First-principles data

* non-crystalline Al50N50, hydrogen replacing nitrogen: HSE06 hybrid DFT (remark: this method failed its lab check in oxides; a learned potential made the glass) std. dev. of the +2/+1 charge transition level (above VBM, over sites) 0.41 eV, std. dev. of the +1/0 charge transition level (above VBM, over sites) 0.47 eV, std. dev. of the +2/0 charge transition level (above VBM, over sites) 0.38 eV